At the DFT-PBEsol level, the (010) surface of cotunnite (PbCl2) (Pnma) (4.5 Å film) shows a CBM depth below vacuum of 4.02 eV.